Simulation summary

[PET-OMat-S (machine-learned potential)] Ga6Al2PNAs6 in Amm2: volume = 21.3 Å3/atom
[DFT (r2SCAN)] CsIBr2 in R-3m: volume = 40.8 Å3/atom